rhombohedral Mn₂Ra₃O₈ (R-3m, no. 166) / r2SCAN+U / modulus of the Mn atomic spin moment with SO coupling: 1.53 Bohr magnetons
monoclinic ReTl₂O₂F₄ (C2/m, no. 12) / r2SCAN+rVV10 / modulus of the Re atomic spin moment with SO coupling: 0.42 Bohr magnetons
cubic CrNi₃Te₄ (P-43m, no. 215) / DFT (r2SCAN) / modulus of the Cr atomic spin moment with SO coupling: 2.73 Bohr magnetons
hexagonal U₃Cu₂Se₇ (P6₃, no. 173) / DFT (r2SCAN) / modulus of the U atomic spin moment with SO coupling: 1.89 Bohr magnetons / spin contribution to the total magnetic moment with SOC: 5.68 μB per formula unit
KCoUTe3 (Cmcm) / r2SCAN+rVV10 / modulus of the Co atomic spin moment with SO coupling: 2.02 Bohr magnetons / modulus of the U atomic spin moment with SO coupling: 2.13 Bohr magnetons
Hf2V4Si3C3 (C2/c) / DFT (r2SCAN) / modulus of the V atomic spin moment with SO coupling: 0.20 Bohr magnetons
monoclinic NpAc₂N₂Te₂ (C2/m, no. 12) / r2SCAN+rVV10 / modulus of the Np atomic spin moment with SO coupling: 2.30 Bohr magnetons
Pt2RhIn (I4/mmm) / DFT (r2SCAN) / modulus of the Pt atomic spin moment with SO coupling: 0.25 Bohr magnetons / modulus of the Rh atomic spin moment with SO coupling: 0.79 Bohr magnetons / spin contribution to the total magnetic moment with SOC: 1.25 μB per formula unit
tetragonal Pt₁₄MnTa (P4/mmm, no. 123) / DFT (r2SCAN) / modulus of the Mn atomic spin moment with SO coupling: 4.06 Bohr magnetons
tetragonal PaCe₄O₁₀ (I4/m, no. 87) / DFT (r2SCAN) / modulus of the Ce atomic spin moment with SO coupling: 0.23 Bohr magnetons / spin contribution to the total magnetic moment with SOC: 0.88 μB per formula unit
monoclinic UCe₂Na₂Se₆ (C2/m, no. 12) / r2SCAN+rVV10 / modulus of the Ce atomic spin moment with SO coupling: 1.00 Bohr magnetons / modulus of the U atomic spin moment with SO coupling: 1.86 Bohr magnetons / spin contribution to the total magnetic moment with SOC: 1.90 μB per formula unit
orthorhombic Sn₄Gd₅ (Pnma, no. 62) / DFT (r2SCAN) / modulus of the Gd atomic spin moment with SO coupling: 7.26 Bohr magnetons / spin contribution to the total magnetic moment with SOC: 37.88 μB per formula unit
KNaWBr6 (P-31c) / r2SCAN+U+rVV10 / modulus of the W atomic spin moment with SO coupling: 1.37 Bohr magnetons / spin contribution to the total magnetic moment with SOC: 1.94 μB per formula unit
trigonal PuAgCsCl₆ (P-31c, no. 163) / r2SCAN+rVV10 / modulus of the Pu atomic spin moment with SO coupling: 3.68 Bohr magnetons / spin contribution to the total magnetic moment with SOC: 3.84 μB per formula unit
orthorhombic Ru₅MnTa₆ (Immm, no. 71) / DFT (r2SCAN) / modulus of the Mn atomic spin moment with SO coupling: 1.98 Bohr magnetons
Cs2Hg2F7 (P-1) / DFT (r2SCAN) / modulus of the Hg atomic spin moment with SO coupling: 0.17 Bohr magnetons / spin contribution to the total magnetic moment with SOC: 0.97 μB per formula unit